Computed values

PBEsol+DMFT at 600 K, paramagnetic gives SrLa2Ti2O7 [No. 139] (double counting: following, kelvin: 600) a DMFT gap in the paramagnetic phase of 0.0 eV, a DMFT mass enhancement 1/Z of 1.6, a DMFT-calculated electronic heat capacity coefficient per f.u. of 21.1 mJ/(mol K²), a largest long-lived local moment along one axis in paramagnetic DMFT of 0.3 μ_B and a maximum root-mean-square z component of the instantaneous local moment in DMFT of 1.32 μ_B. PBEsol gives CuBe [No. 221] an average linear CTE at room temperature from full quasi-harmonic PBEsol calculations of 14.6 ppm/°C and a degree of compensation of positive thermal expansion by NTE modes at room temperature, calculated with PBEsol of 0.0 %. r2SCAN gives SrPd2Hg [No. 166] a V/N of 21.2 A^3/atom. r2SCAN predicts that CrB-type ZrAl [Cmcm] has a crystal density of 5.00 g/cc, an energy relative to competing phases of 22 meV per atom, a cohesive energy (E_coh) of 5.16 eV/atom and a density of states at the Fermi level of 0.58 per eV per atom. Experiment gives it a density of 5.022 g/cm³ (X-ray density). r2SCAN gives ZnBe4O5 [No. 119] a formation energy of -2.64 eV/atom. r2SCAN+rVV10 gives anti-K2NiF4-type Sr4Sb2O a formation energy of -1.84 eV/atom. PBEsol+DMFT at 600 K with a fixed double counting, paramagnetic predicts that inverse Heusler Fe2NiSi (double counting: fixed, kelvin: 600) has a DMFT gap in the paramagnetic phase of 0.0 eV, a largest long-lived local moment along one axis in paramagnetic DMFT of 2.3 μ_B and a maximum root-mean-square z component of the instantaneous local moment in DMFT of 2.61 μ_B. PBE predicts that LuCoB2 [No. 62] has a magnetic moment of 0.00 μB per atom. HSE06 predicts that CaMnTc2O6 [Pc] has a V/N of 11.3 A^3/atom. r2SCAN predicts that VGeSb [No. 129] has a crystal density of 7.86 g/cc, an energy relative to competing phases of 60 meV per atom, a cohesive energy (E_coh) of 3.86 eV/atom and a density of states at the Fermi level of 0.26 per eV per atom. r2SCAN predicts that cubic K2TeCl6 has a crystal density of 2.64 g/cc, an energy relative to competing phases of 18 meV per atom and a cohesive energy (E_coh) of 2.75 eV/atom. Measurements on K2TeCl6 (phase not stated) find a density of 2.645 g/cm³. HSE06 gives Cs2TlLuF6 [Fm-3m] a calculated minimum direct band gap of 6.23 eV. r2SCAN+U predicts that CePr2I2Br5 [No. 139] (remark: 4f levels left out) has a calculated Eg of 0.00 eV. r2SCAN+rVV10 gives CuBrCl5 [P-1] (remark: the magnetic order is undecided) a maximum atomic magnetic moment μ_max of 0.56 μ_B, a saturation magnetic polarisation Js of 0.06 T and an E(lowest non-FM order) − E(FM) of 0.0 meV per magnetic atom. r2SCAN predicts that TaFeB3 [Cmcm] has a crystal density of 10.22 g/cc, a cohesive energy (E_coh) of 6.77 eV/atom and a density of states at the Fermi level of 0.29 per eV per atom. r2SCAN+rVV10 gives CuWCl6 [R3] a maximum atomic magnetic moment μ_max of 0.61 μ_B, a saturation magnetic polarisation Js of 0.06 T and an E(lowest non-FM order) − E(FM) of 12 meV per magnetic atom. r2SCAN gives CsSr3GeCl3 [No. 221] a formation energy of -1.82 eV/atom. r2SCAN+U predicts that KNiFeF6 [No. 216] has a V/N of 13.6 A^3/atom. HSE06 gives KSbO2 [No. 15] a calculated minimum direct band gap of 2.82 eV. r2SCAN+U gives BaFe2(PO4)2 [No. 148] a formation energy of -2.53 eV/atom. PBE predicts that Sr2SiS4 [No. 4] has a formation energy of -1.59 eV/atom. r2SCAN gives CsAg2ZrF8 [No. 2] a V/N of 16.9 A^3/atom. r2SCAN+rVV10 gives Co2HfSi [No. 225] a crystal density of 10.47 g/cc, an energy relative to competing phases of 68 meV per atom, a cohesive energy (E_coh) of 5.96 eV/atom and a density of states at the Fermi level of 0.17 per eV per atom. PBE predicts that BaBi2F8 [No. 1] has a formation energy of -2.81 eV/atom. HSEsol predicts that La2SnTe3 [Pccm] has a formation energy of -1.48 eV/atom. r2SCAN+rVV10 predicts that BaGeO2Te [No. 28] has a crystal density of 5.08 g/cc and a cohesive energy (E_coh) of 4.83 eV/atom. r2SCAN gives Ni2OsIr3 [No. 123] (without spin polarization) a formation energy of 0.04 eV/atom. r2SCAN predicts that TlCrSe2 [No. 166] has a V/N of 23.6 A^3/atom. PBE gives CeTa4B4 [No. 71] a V/N of 13.4 A^3/atom. r2SCAN predicts that Li3NiFeO5 [No. 5] has a formation energy of -1.73 eV/atom. HSE06 predicts that In2SnTeBr2 [Cmmm] has a calculated Eg of 0.67 eV. HSE06 predicts that CaPdPo [F-43m] has a calculated Eg of 0.00 eV.